Computed values

We ran DFT (r2SCAN) on the (110) surface of Ca₅Pd₄Ag intermetallic [P4/mmm] (t_film = 7.4 Å) and found that its electronic density of states near the Fermi level (within about 0.2 eV) is 0.345 states/eV per atom. When the (110) surface of Ti₂WNi intermetallic [P4/mmm] (t_film = 4.4 Å) is calculated with DFT (PBEsol), the surface energy σ is 2.39 J/m². We ran mTASK on Hf₂VPtSe₆Te₂ [Pm] and found that its magnetization M is 0.11 μB/atom. We ran hybrid DFT (HSE06) on neutral Oᵢ in MnNi₁₄Sn intermetallic [P4/mmm] (supercell size: 32 atoms) (remark: doubtful: the cells may be in different spin or electronic states, so their differences needn't come from the stated change) and found that its total spin magnetic moment of the cell is 28.06 Bohr magnetons and its highest spin magnetic moment among all atomic sites is 3.890 Bohr magnetons. When ordered Rb₀.₈K₀.₂F [Immm] is calculated with DD-RSH-CAM, the calculated max. energy gap near EF is 11.99 eV and the calculated electronic gap between occupied and empty levels is 11.99 eV. When Ta₂Pd₄Au₃ intermetallic [C2/m] is calculated with MACE-MPA-0 (machine-learned potential) (remark: without LO-TO splitting), the maximum zone-center phonon frequency (no LO-TO splitting) is 174 cm⁻¹. We ran vdW-DF3-opt2 on the (112̄0) surface of ordered In₀.₅Ga₀.₅P [R3̄m] (t_film = 9.9 Å) and found that its EA is 4.35 eV. When In₃SbTe₆ [Pm] is calculated with DFT-LDA, the electronic density of states near the Fermi level (within about 0.4 eV) is 0.342 states/eV per atom and the mixing enthalpy with respect to R3̄m In₂Te₃ and R3̄m Sb₂Te₃ is -0.336 meV atom⁻¹. We ran DFT-LDA on neutral In_Ba (site 2 of 2) in barium indium tungsten oxide (Ba₃In₂WO₉) [P3̄m1] (supercell size: 45 atoms) (remark: doubtful) and found that its calculated max. energy gap near EF is 1.245 eV. When neutral Vac_O in lanthanum yttrium indium oxide (LaY₂InO) [P4/mmm] (supercell size: 30 atoms) is calculated with TM, the electronic density of states near the Fermi level (within about 0.4 eV) is 0.704 states/eV per atom. We ran HISS on the (112̄0) surface of ordered LaAs₀.₅Sb₀.₅ [P6₃/mmc] (t_film = 8.8 Å) and found that its calculated bandgap energy is 0.51 eV. We ran DFT (PBEsol) on Ba₂Au₆Tl₃In₃ intermetallic [Pm] and found that its ΘD (elastic) is 160.7 K. We ran hybrid DFT (HSE06) on Cl_Se (next to 2 Cd and 2 Hg) in Cd₂HgSe₂Te [Cm] (substituted fraction x = 1/12) and found that its calculated max. energy gap near EF is 0.787 eV and its calculated electronic gap between occupied and empty levels is 0.000 eV. When the (010) surface of CaMg₅Sn₆ intermetallic [C2/m] (t_film = 21.5 Å) is calculated with rev-vdW-DF2, the WF is 4.05 eV. We ran DFT (PBEsol) on Mo₃Ni intermetallic [Pm3̄n] and found that its bulk elastic modulus is 270 GPa. When neutral Vac_Be in beryllium nickel silicide (BeNi₂Si) [P4/mmm] (32-atom supercell, elemental reference states) is calculated with DFT (PBEsol), the formation energy is 1.51 eV. We ran optB88-vdW on MgIn₃Sn₂ intermetallic [Cmmm] (remark: doubtful: it includes the strain energy of another functional's geometry) and found that its ΔEf is 0.05 eV atom⁻¹. We ran DFT (PBEsol) on a slab model of the (0001) surface of MgAg₃ intermetallic (approximately 7 Å thick, with Cd on the outermost Ag sites) and found that its electronic density of states near the Fermi level (within about 0.2 eV) is 0.416 states/eV per atom. We ran hybrid DFT (HSE06) on the (010) surface of niobium copper telluride (NbCuTe₂) [P2₁/m] (t_film = 3.8 Å) and found that its calculated Eg^dir is 0.972 eV. When a neutral Al-on-Mg antisite (16-fold site) in Mg5Al9 [R-3m] (56-atom cell, Mg-rich) is calculated with hybrid DFT (HSE06) (remark: doubtful: it includes the strain energy of another functional's geometry), the formation energy is 0.41 eV. We ran DFT (r2SCAN) on TaRuCu intermetallic [I4mm] and found that its electronic density of states near the Fermi level (within about 0.4 eV) is 0.545 states/eV per atom. When the (110) surface of Ti₅MnRh₄ intermetallic [P4/mmm] (t_film = 8.4 Å) is calculated with DFT (r2SCAN), the mean distance to the closest neighbouring atom is 2.541 Å, the film thickness (nucleus to nucleus) is 6.661 Å and the shortest interatomic distance is 2.399 Å. When ordered In₀.₅Al₀.₂₅Ga₀.₂₅S₀.₂₅Se₀.₇₅ [Pm] is calculated with rev-vdW-DF2, the ΔEf is -0.61 eV atom⁻¹. When platinum tin molybdenum sulfide (PtSnMoS₆) [C2] is calculated with PBE0, the calculated bandgap energy is 1.10 eV.